Computed values

Formula & Symmetry & Case & Theory & Calculated band gap [eV] & expt. \\
\hline
(100) AuAl surface & Pnma & 15.5-Å-thick slab & HSE06 & 0.0 & bulk AuAl (phase not stated): band gap = 0 eV (metallic, no gap) \\